DFT results

chalcopyrite CdSiAs2, +1.5% shear strain between [110] and [001] by MACE-MPA-0 (machine-learned potential) -> energy difference ΔE with respect to the unstrained lattice 0.572 meV per atom, σ_shear 0.493 GPa
GaSb, +6.75% shear strain between [110] and [001] by vdW-DF2 -> energy difference ΔE with respect to the unstrained lattice 11.84 meV per atom, σ_shear 1.761 GPa
Sb2O3 [P21/c], -1.2% biaxial strain in the (010) plane by LDA -> energy difference ΔE with respect to the unstrained lattice 1.791 meV per atom, mean biaxial stress (tension positive) -1.493 GPa
rhombohedral InGa5BAs7 [R3m], -3% uniaxial strain along [0001] by r²SCAN+rVV10 -> energy difference ΔE with respect to the unstrained lattice 9.844 meV per atom, tension-positive uniaxial stress -4.727 GPa
rhombohedral SrCaO2 [R-3m], -4.5% biaxial strain in the (11-20) plane by rigid-ion Morse (force field) -> energy difference ΔE with respect to the unstrained lattice 37.85 meV per atom, mean biaxial stress (tension positive) -9.491 GPa
HfTiSi2S8 [I-4m2], -0.75% uniaxial strain along [100] by rev-vdW-DF2 -> energy difference ΔE with respect to the unstrained lattice 0.536 meV per atom, tension-positive uniaxial stress -1.053 GPa
tetragonal Cs2GeF2Cl4 [I4/mmm], +3% biaxial strain in the (001) plane, other dimensions held by LDA -> energy difference ΔE with respect to the unstrained lattice 4.526 meV per atom, mean biaxial stress (tension positive) 0.859 GPa
Ba6Se3TeS2 [C2/m], -3% biaxial strain in the (001) plane by PET-OMat-S (machine-learned potential) -> energy difference ΔE with respect to the unstrained lattice 16.39 meV per atom, mean biaxial stress (tension positive) -2.452 GPa